First-principles data

| Formula | Space group | Case | Method | Remark | Result |
|---|---|---|---|---|---|
| the aqueous equilibrium [Mg(H2PO4)(H2O)5]⁺ ⇌ [Mg(HPO4)(H2O)5] + H⁺ | - | ligand, in any protonation state: phosphate | ωB97M-V/SMD//B3LYP-D4 with no outer waters and a literature proton hydration energy | this method missed its lab check; the method's mean absolute error on like measurements is 4.1 log units | ionisation constant pKa at 25 °C 4.2; standard reaction Gibbs energy at 25 °C 24.0 kJ mol⁻¹ |
| an isolated pair of neutral Na and Ni atoms | - | lowest electronic state found, relative to the separate atoms | scalar-relativistic ωB97M-V | not checked against measurements | interatomic potential energy U(r) at r = 0.45 Å 823.0 eV; interatomic potential energy U(r) at r = 0.5 Å 599.6 eV; interatomic potential energy U(r) at r = 0.6 Å 340.5 eV; interatomic potential energy U(r) at r = 0.7 Å 206.6 eV; interatomic potential energy U(r) at r = 0.8 Å 128.0 eV; interatomic potential energy U(r) at r = 0.9 Å 78.45 eV |
| CoSi(100) surface reaction SiCl$_{2}$N(C(CH$_{3}$)(NCH(CH$_{3}$)$_{2}$))(CH(CH$_{3}$)$_{2}$) → iPr-amd + SiCl$_{2}$ (Co/Si termination, all species adsorbed) | - | iPr-amd: N,N'-diisopropylacetamidinate | rev-vdW-DF2 | this method missed its lab check | activation energy (E$_{a}$) relative to the adsorbed reactant state 0.22 eV |
| amorphous-phase InGaZnO$_{4}$ | - | Zn atom (bonded to 4 O at 1.97 to 2.00 Å), undefected host, quenched structure no. 2 | LAK on r²SCAN geometries | such values missed their lab check; a learned potential made the glass; the sign means little, as η is near 1 | C_Q (e²qQ/h) of ⁶⁷Zn -9.2 MHz |
| gaseous ReBr3⁻ | - | sextet, anion of: rhenium tribromide | ωB97X-D3(BJ) | - | vibrational wavenumber in the harmonic approximation (mode 2 out of 6, lowest first) 15 cm-1; vibrational wavenumber in the harmonic approximation (mode 3 out of 6, lowest first) 49 cm-1; vibrational wavenumber in the harmonic approximation (mode 4 out of 6, lowest first) 193 cm-1; vibrational wavenumber in the harmonic approximation (mode 5 out of 6, lowest first) 206 cm-1; vibrational wavenumber in the harmonic approximation (mode 6 out of 6, lowest first) 213 cm-1 |
| hafnium nitride | Fm$\bar{3}$m | Ag impurity, rich limits from the elemental reference phases or the onset of spontaneous vacancy formation, neglecting secondary compound phases | optB86b-vdW on r²SCAN geometries | the same calculation in r2SCAN missed its lab check | activation energy for Hf-vacancy-mediated diffusion at equilibrium under Hf-rich conditions, referenced to the most stable site 5.27 eV; equilibrium activation energy for diffusion by the N vacancy mechanism, relative to its most stable site (Hf-rich limit) 4.12 eV; equilibrium activation energy for diffusion by the Hf vacancy mechanism, relative to its most stable site (N-rich limit) 3.61 eV; activation energy for N-vacancy-mediated diffusion at equilibrium under N-rich conditions, referenced to the most stable site 9.09 eV |
| wurtzite AlN with Sc on 16.7% of the cation sites, with the dopants confined to every second basal plane | - | stress-free, Al40Sc8N48 cell | DFT (PBEsol) | the same calculation in r2SCAN+rVV10 missed its lab check | thickness-mode electromechanical coupling coefficient kt² 11.8 % |
| bare Cu2O(111) | - | ordered monolayer of the carboxylic acid C12H24O3 (R-COOH → RCOO* + H*, R = 11-hydroxyundecyl, H* on a surface anion) | BEEF-vdW on rev-vdW-DF2 geometries | not checked against measurements; a non-stoichiometric surface may be more stable; a small difference, which magnifies errors; at one density or more, not every molecule is bonded to the surface; at one density or more, protons moved, so the layer isn't quite the equation's product; at one density or more, includes a rearrangement of the surface | incremental reaction energy per added molecule (3.23 → 4.84 nm⁻², negative if exothermic) -1.3 eV |
| a-GaZnO (Ga:Zn = 1:1) | - | O atom (bonded to 3 Zn at 1.87 to 1.89 Å), undefected host, quenched structure no. 1 | LAK on r²SCAN geometries | such values missed their lab check; a learned potential made the glass | C_Q(¹⁷O) 3.74 MHz |
| Na-substituted wurtzite Zn$_{0.67}$Mg$_{0.33}$O, 4.17% on cation sites, with 2.08% of O sites vacant to compensate | - | stress-free, Zn$_{30}$Mg$_{16}$Na$_{2}$O$_{47}$ SQS supercell, one configuration | HSE06 hybrid DFT | the same calculation in r2SCAN+rVV10 missed its lab check | ε∞ (E ⊥ c) 3.27; out-of-plane optical dielectric constant (parallel to c) 3.33 |
| [Pt(NH$_{3}$)(H$_{2}$O)$_{3}$]^2+ + NH$_{3}$ <=> [Pt(NH$_{3}$)$_{2}$(H$_{2}$O)$_{2}$]^2+ + H$_{2}$O (aqueous) | - | - | ωB97M-V/C-PCM//B3LYP-D4 with no outer waters | the same calculation in ωB97M-V/SMD missed its lab check | decadic logarithm of the complexation constant at 25 °C 16.7 |
| Σ73 (1 1 12)[1-10] symmetric tilt grain boundary in bcc Ta | - | - | DFT (PBEsol) | not checked against measurements | separation work 4.80 J/m2 |